{"formula": "Hf2Ta", "sg": "P-3m1, No. 164", "xc": "PET-OMat-S (machine-learned potential)", "mean atomic volume [A^3/atom]": 21.0}
{"formula": "rhombohedral lithium niobate", "sg": "R3c, No. 161", "case": "biaxially strained by +3% in the (0001) plane", "xc": "LDA", "lowest q = 0 optical phonon frequency ν_opt (minus sign if imaginary) [cm⁻¹]": 135.1}